Computed values

Within MS2, Na4H3I (Pm-3m) is found to have a harmonic mean of the directional hole effective masses of 1.391 m₀.
As measured, CdTe (F-43m) has a hole mass of 0.66 m_e (zincblende, 77 K). CdTe was studied in PBE+SOC, where its harmonic mean of the directional hole effective masses equals 0.106 m₀.
Within DFT-PBE, T2-MgAl2C2 (P-3m1) (+2% uniaxial strain along [11-20]) (remark: doubtful) is found to have a harmonic mean of the directional hole effective masses of 0.609 m₀.
Within DFT-PBEsol, zinc blende BP (#216) (-2.4% isotropic strain within the (001) plane) is found to have a harmonic mean of the directional hole effective masses of 0.268 m₀, a strain-induced change in total energy of 17.78 meV/atom and a direction-averaged in-plane stress σip (positive for tension) of -10.18 GPa.
Within DFT-PBE, CaF2 (Fm-3m) is found to have a harmonic mean of the directional hole effective masses of 1.960 m₀.
As measured, unstrained CSi (3C, F-43m) has a hole mass of 0.45 m_e. Within DFT (r2SCAN), 3C-CSi (#216) (shear strain of +1.8% between the [001] and [110] directions) is found to have a harmonic mean of the directional hole effective masses of 0.484 m₀.
Within PBE+D3, GaAlSb2 (P-4m2) is found to have a harmonic mean of the directional hole effective masses of 0.085 m₀.
B2NP (#156) (+1.5% isotropic strain within the (0001) plane) was studied in GFN1-xTB (tight binding), where its harmonic mean of the directional hole effective masses equals 0.365 m₀, its strain-induced change in total energy equals 5.985 meV/atom and its direction-averaged in-plane stress σip (positive for tension) equals 6.878 GPa.
Within DFT (LDA), BGaP2 (#160) is found to have a harmonic mean of the directional hole effective masses of 0.259 m₀.
AlInN3Sc (#156) was studied in DFT (LDA) (remark: doubtful), where its harmonic mean of the directional hole effective masses equals 0.707 m₀.
Within DFT (r2SCAN), low cristobalite (O2Si) is found to have a harmonic mean of the directional hole effective masses of 1.825 m₀.
ordered Sc0.5In0.5N (#129) was studied in SCAN, where its harmonic mean of the directional hole effective masses equals 0.502 m₀.
antiperovskite Ca3NSb (ε = +1.6% along [001], all other strain components zero) was studied in DFT-PBEsol, where its harmonic mean of the directional hole effective masses equals 0.148 m₀, its strain-induced change in total energy equals 2.264 meV/atom and its applied uniaxial stress (σ > 0 for tension) equals 2.007 GPa.
Within DFT-PBEsol, ordered Ge0.25Si0.75 (#156) (remark: doubtful: the gap is so narrow that the bands may be inverted) is found to have a harmonic mean of the directional hole effective masses of 0.203 m₀.
Within MS2, AlBN2 (#115) (remark: doubtful) is found to have a harmonic mean of the directional hole effective masses of 0.704 m₀.
Within revPBE+D3, cubic AlP (-0.5% isotropic strain within the (001) plane) is found to have a harmonic mean of the directional hole effective masses of 0.347 m₀, a strain-induced change in total energy of 0.417 meV/atom and a direction-averaged in-plane stress σip (positive for tension) of -0.654 GPa.
Measurements on InP (F-43m) find a hole mass of 0.56 m_e (300 K). Within WC, InP is found to have a harmonic mean of the directional hole effective masses of 0.131 m₀.
Within DFT-PBEsol, CaO (+3.6% isotropic strain within the (001) plane) is found to have a harmonic mean of the directional hole effective masses of 0.836 m₀, a strain-induced change in total energy of 23.65 meV/atom and a direction-averaged in-plane stress σip (positive for tension) of 7.298 GPa.
Within DFT (r2SCAN), AgS2Sc (#156) is found to have a harmonic mean of the directional hole effective masses of 0.481 m₀.
Within optB88-vdW, CdSSe2Zn2 (#119) is found to have a harmonic mean of the directional hole effective masses of 0.245 m₀.
Within DFT-PBEsol, N2NaSb (#166) is found to have a harmonic mean of the directional hole effective masses of 1.736 m₀, a Hill shear modulus of 74.14 GPa, a Young's modulus (Voigt–Reuss–Hill average) of 181.0 GPa, a C11 of 304.5 GPa and a C12 of 72.49 GPa.
Within GLLB-SC, zinc-blende BeS (F-43m) is found to have a harmonic mean of the directional hole effective masses of 0.493 m₀.
antifluorite Li2Se was studied in DFT-PBE, where its harmonic mean of the directional hole effective masses equals 0.574 m₀.
In the lab, GaP (F-43m) at ambient pressure shows a hole mass of 0.5 m_e (298 K). zinc-blende GaP (F-43m) (at 0.5 GPa) was studied in vdW-DF2, where its harmonic mean of the directional hole effective masses equals 0.211 m₀.
Within DFT (r2SCAN), rorisite (CaFCl) (P4/nmm) (remark: doubtful) is found to have a harmonic mean of the directional hole effective masses of 7.057 m₀.
In the lab, TeZn (F-43m) at ambient pressure shows a shear modulus of 23 GPa (polycrystal, 298 K) and a Young's modulus of 61.1 GPa. In the lab, TeZn (phase not stated) at ambient pressure shows a hole mass of 0.6 m_e (300 K, zincblende and wurtzite not distinguished). hexagonal TeZn (#186) (pressure: 1.5 GPa) was studied in DFT-PBEsol, where its harmonic mean of the directional hole effective masses equals 0.234 m₀, its Hill shear modulus equals 23.77 GPa, its Young's modulus (Voigt–Reuss–Hill average) equals 62.59 GPa, its C11 equals 91.20 GPa and its C12 equals 43.65 GPa.
Within DFT-PBEsol, AsCl6Li (#148) (remark: doubtful) is found to have a harmonic mean of the directional hole effective masses of 2.707 m₀.
OSSn (#198) was studied in DFT (LDA) (remark: doubtful: the gap is so narrow that the bands may be inverted), where its harmonic mean of the directional hole effective masses equals 1.292 m₀.
Within DFT-PBE, niningerite (MgS) (pressure: 15 GPa) is found to have a harmonic mean of the directional hole effective masses of 0.498 m₀, a Hill shear modulus of 76.26 GPa, a Young's modulus (Voigt–Reuss–Hill average) of 191.5 GPa, a C11 of 267.7 GPa and a C12 of 62.24 GPa.
When unstrained OZn (wurtzite, P63mc) is measured, the hole mass is 0.59 m_e (single value). Within DFT-PBE, OZn (+2.25% isotropic strain within the (0001) plane) is found to have a harmonic mean of the directional hole effective masses of 0.388 m₀, a strain-induced change in total energy of 7.790 meV/atom and a direction-averaged in-plane stress σip (positive for tension) of 4.432 GPa.
ordered Sn0.5Si0.5O2 (#82) (uniaxial [001] strain of -3.6%) was studied in GLLB-SC (remark: doubtful), where its harmonic mean of the directional hole effective masses equals 5.692 m₀.
Within DFT (LDA), rock salt SeSr (uniaxial [110] strain of -1.6%) is found to have a harmonic mean of the directional hole effective masses of 0.381 m₀, a strain-induced change in total energy of 1.643 meV/atom and an applied uniaxial stress (σ > 0 for tension) of -1.135 GPa.